With DFT-r2SCAN, we obtain for Cu4La5Mg [P4/mmm, #123] a reflectance (450 nm) of 56 %, a reflectance (550 nm) of 52 %, a reflectance (633 nm) of 56 % and a reflectance (650 nm) of 56 %.

With DFT-r2SCAN, we obtain for NiRhSnTi [F-43m, #216] a reflectance (450 nm) of 49 %, a reflectance (550 nm) of 48 %, a reflectance (633 nm) of 49 % and a reflectance (650 nm) of 48 %.

With DFT-r2SCAN, we obtain for AcS4Y2 [Cmcm, #63] a reflectance (450 nm) of 15 %, a reflectance (550 nm) of 11 %, a reflectance (633 nm) of 8 % and a reflectance (650 nm) of 8 %.

Calculations on AgBaGa11 [C2/m, #12] with DFT-r2SCAN yield a reflectance (450 nm) of 82 %, a reflectance (550 nm) of 80 %, a reflectance (633 nm) of 80 % and a reflectance (650 nm) of 80 %.

With DFT-r2SCAN, we obtain for NiSY2 [Cmcm, #63] a reflectance (450 nm) of 42 %, a reflectance (550 nm) of 50 %, a reflectance (633 nm) of 58 % and a reflectance (650 nm) of 58 %.

With DFT-r2SCAN, we obtain for CuHfNiZn [F-43m, #216] a reflectance (450 nm) of 31 %, a reflectance (550 nm) of 52 %, a reflectance (633 nm) of 52 % and a reflectance (650 nm) of 51 %.

Calculations on Cr8InTa3 [P3m1, #156] with DFT-r2SCAN yield a reflectance (450 nm) of 61 %, a reflectance (550 nm) of 61 %, a reflectance (633 nm) of 59 % and a reflectance (650 nm) of 59 %.

Calculations on CaCuZn [Pmma, #51] with DFT-r2SCAN yield a reflectance (450 nm) of 64 %, a reflectance (550 nm) of 66 %, a reflectance (633 nm) of 66 % and a reflectance (650 nm) of 69 %.

With DFT-r2SCAN, we obtain for AgPd4Sr [F-43m, #216] a reflectance (450 nm) of 49 %, a reflectance (550 nm) of 55 %, a reflectance (633 nm) of 57 % and a reflectance (650 nm) of 58 %.

Calculations on Ca2Ni3Si2 [C2/m, #12] with DFT-r2SCAN yield a reflectance (450 nm) of 42 %, a reflectance (550 nm) of 47 %, a reflectance (633 nm) of 50 % and a reflectance (650 nm) of 50 %.

Calculations on Al4Cu2Sc3 [C2/m, #12] with DFT-r2SCAN yield a reflectance (450 nm) of 37 %, a reflectance (550 nm) of 46 %, a reflectance (633 nm) of 52 % and a reflectance (650 nm) of 54 %.

Calculations on GaIn4Sr [Cmcm, #63] with DFT-r2SCAN yield a reflectance (450 nm) of 74 %, a reflectance (550 nm) of 73 %, a reflectance (633 nm) of 73 % and a reflectance (650 nm) of 74 %.

Calculations on Ag2Au2InMgSc2 [P-4m2, #115] with DFT-r2SCAN yield a reflectance (450 nm) of 41 %, a reflectance (550 nm) of 45 %, a reflectance (633 nm) of 57 % and a reflectance (650 nm) of 60 %.

With DFT-r2SCAN, we obtain for Ni3Rh [C2/m] a reflectance (450 nm) of 71 %, a reflectance (550 nm) of 69 %, a reflectance (633 nm) of 70 % and a reflectance (650 nm) of 70 %.

With DFT-r2SCAN, we obtain for Au5Pd7 [C2/m, #12] a reflectance (450 nm) of 57 %, a reflectance (550 nm) of 61 %, a reflectance (633 nm) of 63 % and a reflectance (650 nm) of 63 %.

With DFT-r2SCAN, we obtain for Co3Be2Ge [P-3m1] a reflectance (450 nm) of 52 %, a reflectance (550 nm) of 53 %, a reflectance (633 nm) of 57 % and a reflectance (650 nm) of 57 %.